At the DFT-r2SCAN level, Li4AlGa3Se8 (I-4m2) (remark: doubtful) shows a direction-averaged hole mass m_h (harmonic mean) of 0.758 m₀.